Calculated properties

r²SCAN run on GaMg2SnSr2 (space group P21/m) finished: ρ = 3.924 g/cm3, average nearest-neighbor distance ⟨dNN⟩ = 3.065 Å, a-axis lattice constant = 9.179 Å, unit cell dimension b = 4.688 Å, length of lattice vector c = 9.226 Å, interaxial angle β in the conventional cell = 118.5 °
PBEsol+DMFT run on lithium manganese(III) oxide (LiMnO2) (space group Fddd) finished: largest local d moment surviving at long times in the paramagnet = 3.871 μ_B, maximum instantaneous local moment of a d shell = 3.950 μ_B
r²SCAN+SOC run on GeNTi2 (11-20) (space group R-3m), 7.5 Å thick film finished: surface energy γ = 1.8 J/m^2
mBEEF run on monoclinic hafnium oxide (1 0 0) (space group P21/c), 10.0 Å thick film finished: theoretical energy band gap = 4.2 eV; vs measured: bulk HfO2 (monoclinic, P21/c): band gap 5.8 eV
WC run on PtSe (space group Fm-3m) finished: DOS within ~0.4 eV of EF = 0.522 states/eV per atom
r²SCAN+D3(BJ) run on InMg2NaSe4 (1 0 0) (space group I-42m), 9.4 Å thick film finished: surface energy γ = 0.8 J/m^2
rVV10 run on Ge2STe (space group Pmc21), isolated sheet, 4 ML finished: average electron effective mass = 0.19 m0
r²SCAN run on CuKS (space group Pnma), Ni(Cu) defect, site fraction 1/8 finished: net spin magnetization integrated over the cell = 1 μ_B, largest on-site spin moment = 0.866 μ_B
HSE06 run on BiGePd (1 0 0) (space group C2/m), 13.1 Å thick film finished: theoretical energy band gap = 0.0 eV
B1WC run on chalcopyrite silver aluminum selenide finished: theoretical energy band gap = 2.2 eV; vs measured: band gap 2.55 eV (chalcopyrite)
PET-OMat-S+D3(BJ) (machine-learned potential) run on β-gallium selenide, Ni(Ga) defect, site fraction 1/16 finished: substitutional energy = 1.9 eV
HSE06 run on Bi2CaO6 (11-20) (space group P-31m), 5.5 Å thick film finished: ionization energy = 8.4 eV
PBEsol run on Ir4CuAlGa2 (space group Amm2) finished: volume = 13 Å³/atom
HSE06 run on C2SeY2 (space group P-1), Zr(Y) defect, site fraction 1/12 finished: DOS within ~0.4 eV of EF = 0.198 states/eV per atom
LDA run on Ni3PtSi2 (space group P4mm), Al(Si) defect (next to 5 Ni and 4 Pt), site fraction 1/8 (remark: doubtful: it includes the strain energy of another functional's geometry) finished: substitutional energy = 0.0 eV
HSEsol run on MgSSe3Zn3 (11-20) (space group P3m1), 9.9 Å thick film finished: ionization energy = 6.6 eV